Q: What does r²SCAN give for Ti2Sn3 in Cmce?
A: The density is 7.17 g/cm³, the energy above competing phases is -12 meV/atom, the cohesive energy is 4.13 eV/atom and the states at Fermi level is 0.39 per eV per atom.

In experiments on Zr (α (hcp), P63/mmc), the mean surface energy is 1.9 J/m².
Task: estimate the r²SCAN result for face-centered cubic zirconium(100).
Answer: surface energy 1.51 J/m2

Task: estimate the DD-RSH-CAM result for cryolite-type sodium hexafluoroindate.
Answer: computed band gap by DD-RSH-CAM 12.21 eV

Q: What does RPBE give for trigonal Ir3Si2(11-20) in P-3m1 (slab: large)?
A: The adsorption energy of OH by RPBE is -0.12 eV, the adsorption energy of OOH by RPBE is 3.27 eV and the adsorption energy of OH less that of OOH by RPBE is -3.398 eV.

Q: What does r²SCAN give for the (001) surface of TaMoN in P4/nmm?
A: The adsorption energy of F by r2SCAN is -1.848 eV.

Task: estimate the evGW0 from r²SCAN result for AgHg2AlTe4 in I-42m.
Answer: least direct gap by evGW0 1.08 eV

Task: estimate the r²SCAN result for trigonal MnCo3Ge2(10-14) in P-3m1.
Answer: surface energy 1.56 J/m2

Task: estimate the r²SCAN result for orthorhombic Fe5Ni in Cmmm.
Answer: magnetic moment 2.44 μB/atom

Q: What does r²SCAN+rVV10 give for SrCu2As2 in I4/mmm?
A: The formation energy is -0.61 eV/atom.

Task: estimate the an optimally tuned hybrid (PBE-based, with a spin-orbit correction) result for orthorhombic SrGeSe2 in Pmc2_1.
Answer: computed excess of the least direct gap over the band gap, by the optimally tuned hybrid 0.02 eV

Q: What does r²SCAN+rVV10 give for monoclinic SnTe5(10-1) in P2/m?
A: The surface energy is 0.37 J/m2.

Q: What does r²SCAN with spin-orbit coupling give for AuInSe2 in I-42m (temperature: 300, doping: 20)?
A: The conductivity mass with 10²⁰ electrons per cm³ at 300 K is 0.56 mₑ, the peak power factor with electrons at 300 K for 10 fs is 2.5 μW/(cm K²), the peak power factor with electrons at 300 K for 10 fs along the best axis is 2.6 μW/(cm K²), the conductivity mass with 10²⁰ holes per cm³ at 300 K is 1.41 mₑ, the peak power factor with holes at 300 K for 10 fs is 10.2 μW/(cm K²) and the peak power factor with holes at 300 K for 10 fs along the best axis is 22.6 μW/(cm K²).